DFT results

## LiNiFeV2O8 (P1)
r²SCAN+U results
average deinsertion voltage Vav (100% of Li removed): 4.73 V